First-principles data

Q: What does r2SCAN on HSE06 geometries give for Sn on Hf's site next to Sn on Hf's site in monoclinic HfO2 in P21/c (charge +1, spin 1/2, about C1 symmetry, nucleus: O with 3 Hf at 2.03 to 2.16 Å, 2.83 Å from the atom with the most spin) (remark: in a test radical the isotropic part was over 25% off the all-electron value)?
A: The isotropic hyperfine interaction with the oxygen-17 nucleus is -8.88 MHz and the uniaxial hyperfine constant b of the oxygen-17 nucleus (A∥ = a + 2b) is -9.92 MHz.

Task: estimate the HSE06 result for interstitial Ta in corundum (Al₂O₃) (charge +2, spin 1/2, about Ci symmetry, nucleus: O with 4 Al at 1.88 to 2.21 Å and 1 Ta at 2.08 Å, 2.08 Å from the atom with the most spin, mean of 2 alike) (remark: this charge is never the stable one).
Answer: isotropic hyperfine interaction with the oxygen-17 nucleus 2.88 MHz, uniaxial hyperfine constant b of the oxygen-17 nucleus (A∥ = a + 2b) -3.79 MHz, ¹⁷O quadrupole coupling constant -1.19 MHz, ηQ 0.24, N↑ − N↓ in the atom's Voronoi cell 0.032 electrons and l = 1 component of the spin population in the atom's PAW sphere 0.004 electrons

Q: What does r2SCAN on HSE06 geometries give for a substitutional Ni impurity at the Zr site in monoclinic ZrO₂ in P2₁/c (charge 0, spin 1, about C1 symmetry, nucleus: O with 1 Ni at 1.86 Å and 2 Zr at 2.07 to 2.08 Å, 1.86 Å from the atom with the most spin) (remark: a lower, rearranged state exists; in a test radical the isotropic part was over 25% off the all-electron value)?
A: The isotropic hyperfine interaction with the oxygen-17 nucleus is -2.62 MHz and the uniaxial hyperfine constant b of the oxygen-17 nucleus (A∥ = a + 2b) is 2.96 MHz.

Task: estimate the r2SCAN on HSE06 geometries result for Ti on Hf's site next to Y on Zr's site in HfZrO4 in Pc (polar orthorhombic phase, Hf and Zr in alternate (001) planes, charge 0, spin 1/2, about C1 symmetry, nucleus: O with 1 Ti at 1.93 Å, 1 Zr at 2.29 Å and 1 Hf at 2.46 Å, 2.23 Å from the atom with the most spin) (remark: a lower, rearranged state exists; in a test radical the isotropic part was over 25% off the all-electron value).
Answer: isotropic hyperfine interaction with the oxygen-17 nucleus -74.8 MHz and uniaxial hyperfine constant b of the oxygen-17 nucleus (A∥ = a + 2b) -73.8 MHz